DFT results

## manganese cobalt nickel silicide MnCo<sub>3</sub>Ni<sub>4</sub>Si<sub>4</sub> (space group P6<sub>3</sub>/mmc, No. 194)
r2SCAN results
energy of formation: -0.37 eV per atom

## intermetallic FeAl<sub>4</sub> (space group Pmmn, No. 59)
r2SCAN results
energy of formation: -0.14 eV per atom

## BeLi<sub>2</sub>GeO<sub>4</sub> (space group C222<sub>1</sub>, No. 20)
r²SCAN+rVV10 results
energy of formation: -2.39 eV per atom

## zirconium niobium ruthenium boride Zr<sub>3</sub>NbRu<sub>4</sub>B<sub>8</sub> (space group Pm, No. 6)
r2SCAN results
energy of formation: -0.73 eV per atom

## Ge<sub>2</sub>TeS<sub>6</sub> (space group P1, No. 1)
r²SCAN+rVV10 results
energy of formation: -0.23 eV per atom

## Ge<sub>3</sub>MoN<sub>4</sub> (space group Pmc2<sub>1</sub>, No. 26)
r2SCAN results
energy of formation: -0.24 eV per atom

## calcium zinc oxide Ca<sub>3</sub>Zn<sub>2</sub>O<sub>5</sub> (space group Pmn2<sub>1</sub>, No. 31)
r2SCAN results
energy of formation: -2.56 eV per atom

## Pt<sub>8</sub>ReO<sub>32</sub>PS<sub>6</sub> (space group P-4, No. 81)
r2SCAN results
energy of formation: -1.07 eV per atom